Simulation summary

Crystal	Space group	Case	Theory	Remark	Perpendicular strain ε_⊥ along the (0001) normal [%]
trigonal ZrPtSe₄	P3̄m1, no. 164	(0001) in-plane biaxial strain of +1.6%	PBE+D3(BJ)	-	-1.145
rhombohedral ScInAlGaO₆	R3, no. 146	(0001) in-plane biaxial strain of -2.25%	PBEsol	doubtful	1.861
YLaCl6	P-6	+2% biaxial strain in the (0001) plane	r2SCAN	-	-1.950
hexagonal VMoN₂	P6̄m2, no. 187	(0001) in-plane biaxial strain of -0.5%	PBEsol	-	0.268
R-phase BiFeO₃	-	(0001) in-plane biaxial strain of -2.25%	PBE	-	1.837
hexagonal VAl	P6̄m2, no. 187	(0001) in-plane biaxial strain of +1.5%	PBEsol	-	-0.634
rhombohedral ordered Ga₀.₅Al₁.₅S₃	R3, no. 146	(0001) in-plane biaxial strain of +0.8%	PBE	-	-0.469
rhombohedral ordered CoGe₀.₂₅Si₀.₇₅	R3, no. 146	(0001) in-plane biaxial strain of -0.75%	r2SCAN	-	0.593
Sr2CaO3	P-3m1	+1.2% biaxial strain in the (0001) plane	PBE	-	-0.710
hexagonal TaMoS₄	P6̄m2, no. 187	(0001) in-plane biaxial strain of -1%	PBE+D3(BJ)	-	0.256
Hf2Si3C5	R3m	+1% biaxial strain in the (0001) plane	PBE	-	-0.548
hexagonal CsLuS₂	P6₃/mmc, no. 194	(0001) in-plane biaxial strain of -1.5%	PBEsol	-	0.799
NaBeSb	P63/mmc	-2.4% biaxial strain in the (0001) plane	PBEsol	-	1.160
trigonal ordered In₀.₅Ga₀.₅P	P3m1, no. 156	(0001) in-plane biaxial strain of +0.8%	PBE	-	-0.335
hexagonal MoRu	P6̄m2, no. 187	(0001) in-plane biaxial strain of -1.2%	PBEsol	-	0.696
rhombohedral ordered Ge₀.₁₂₅Si₀.₈₇₅	R3m, no. 160	(0001) in-plane biaxial strain of +0.8%	PBEsol	-	-0.349
rhombohedral In₆WO₁₂	R3̄, no. 148	(0001) in-plane biaxial strain of +0.75%	PBEsol	-	-0.657
trigonal InGa₅As₅Sb	P3m1, no. 156	(0001) in-plane biaxial strain of -2.4%	r2SCAN	-	0.964
Li8WO6	R-3	+1.5% biaxial strain in the (0001) plane	PBEsol	-	-1.109
trigonal GaTaCGe	P3m1, no. 156	(0001) in-plane biaxial strain of -1%	PBE	-	0.631
rhombohedral ordered InP₀.₆As₀.₄	R3m, no. 160	(0001) in-plane biaxial strain of -2.4%	PBEsol	-	1.508
rhombohedral LiAgTa₂O₆	R32, no. 155	(0001) in-plane biaxial strain of +3%	PBEsol	-	-2.559
rhombohedral BiAlO₃	R3m, no. 160	(0001) in-plane biaxial strain of +1%	PBEsol	-	-0.280
trigonal ordered Sn₀.₁₂₅Si₀.₈₇₅	P3m1, no. 156	(0001) in-plane biaxial strain of +2%	PBEsol	-	-0.695